Computed values

Cu₂AuAg₆Sn₃ (space group C2/m, No. 12)
functional: DFT-PBEsol
bulk modulus: 109 GPa

NiRu2 (space group P-3m1)
functional: DFT-PBEsol
volume: 12.6 Å³ per atom

BaSbAsO₆ (space group P312, No. 149), under 8 GPa
functional: DD-r2SCANH
theoretical band gap: 7.02 eV

Mg2HgZnSe4 (space group Pmm2)
functional: PET-OMat-S (machine-learned potential)
elastic Debye temperature: 211.2 K